## gaseous MoCl4(OiPr)⁻, triplet, anion of: tetrachloro(isopropoxo)molybdenum
ωB97X-D3(BJ) results
maximum Hirshfeld Nα − Nβ on one Cl atom: 0.10
Hirshfeld ρ_spin(OiPr): 0.06

## gaseous BCl3(NCMe)⁺, doublet, cation of: (acetonitrile)trichloroboron
ωB97X-D3(BJ) results
maximum Hirshfeld Nα − Nβ on one Cl atom: 0.49
Hirshfeld spin population on the acetonitrile ligand: 0.00